Within r2SCAN, Ti2TaAl5 (space group Pmmm) is found to have an average DOS within approximately ±0.2 eV of the Fermi level of 0.379 states/eV per atom, a Hill-averaged shear modulus G$_H$ of 90.96 GPa, a VRH Young's modulus of 221.1 GPa, a ν$_H$ of 0.215, a longitudinal sound speed in the polycrystalline material of 6.828 km/s and an isotropic aggregate V$_S$ of 4.113 km/s.
Within r²SCAN+D3(BJ), CsScGeBr$_6$ (space group P312) (shear strain of +4.5% between the [11$\bar{2}$0] and [0001] directions) is found to have a softest optical mode frequency at q = 0 (negative if unstable) of 19.94 1/cm, an ε$_∞$ (isotropic average) of 3.429 and a directionally averaged long-wavelength refractive index of 1.852.
TaPtAl (space group Imma) was studied in HSE06, where its average DOS within approximately ±0.2 eV of the Fermi level equals 0.430 states/eV per atom.
Mg$_3$BeP$_2$N$_6$ (space group P1) was studied in HSE06, where its calculated bandgap energy equals 5.58 eV.
ordered In$_{0.6}$Al$_{0.4}$P$_{0.6}$As$_{0.4}$ (space group R3m) was studied in LDA, where its calculated bandgap energy equals 0.67 eV.
YNi4Ge (space group Cmmm) was studied in r2SCAN, where its softest optical mode frequency at q = 0 (negative if unstable) equals 108.0 1/cm.
SnBi$_2$Te$_4$ (space group R$\bar{3}$m) was studied in HSE06, where its calculated direct band gap equals 0.845 eV.
Within r2SCAN, InAl$_2$P$_2$As (space group Imm2) (remark: without LO-TO splitting) is found to have a highest-frequency Γ mode without LO–TO splitting of 435 1/cm.
Within r2SCAN, BaSrPtGe (space group R3m) is found to have an enthalpy of formation of -0.78 eV per atom.
Within PBEsol, Zr$_2$C (space group P$\bar{3}$m1) (remark: without LO-TO splitting) is found to have a highest-frequency Γ mode without LO–TO splitting of 561 1/cm.
Within LDA, HfRuI$_6$ (space group P$\bar{3}$1m) (+1.5% isotropic strain within the (0001) plane) is found to have a volume of 33.9 Å3/atom.
YTiPt4Al2 (space group P-6m2) (on the lattice of YScPt4Al2) was studied in HSE06, where its average DOS within approximately ±0.2 eV of the Fermi level equals 0.542 states/eV per atom.